[PBEsol ΔSCF on r2SCAN geometries] diamond cubic Si (space group Fd-3m), Sn on Si's site next to interstitial F, charge -1, atom: Sn with 4 Si at 2.55 to 2.61 Å, part of the defect (remark: such values missed their lab check, which had only other elements; one k-point can split like atoms by about 0.3 eV): Sn 3d binding energy minus that of tin substituting for silicon in charge state 0 = -0.56 eV
[HSE06 ΔSCF on r2SCAN geometries] tetragonal rutile SnO2, Hf-on-Sn substitution, charge 0, atom: Sn with 6 O at 2.05 to 2.07 Å, 3.7 Å from the defect (remark: such values missed their lab check, which had only other elements): Sn 3d BE shift vs. pristine crystal = -0.01 eV
[HSE06 ΔSCF on r2SCAN geometries] monoclinic HfO2 (space group P21/c), Sn on Hf's site next to interstitial N, charge -3, on the O site with 3 Hf at 2.04 to 2.14 Å, atom: Sn with 6 O at 2.04 to 2.32 Å and 1 N at 2.14 Å, part of the defect (remark: such values missed their lab check, which had only other elements): Sn 3d binding energy minus that of tin substituting for hafnium in charge state 0 = -0.89 eV
[r2SCAN ΔSCF] quartz (SiO2) (space group P3_221, no. 154), Sn–H defect pair (Sn_{Si}–H_{i}), charge -1, atom: Sn with 3 O at 2.04 to 2.08 Å, part of the defect (remark: such values missed their lab check, which had only other elements): Sn 3d binding energy minus that of tin substituting for silicon in charge state 0 = -2.99 eV, Sn 3d initial-state CLS vs. Sn_Si (q = 0) = -2.73 eV, core-hole screening contribution to the Sn 3d binding-energy shift with respect to substitutional Sn_Si with charge 0 = -0.26 eV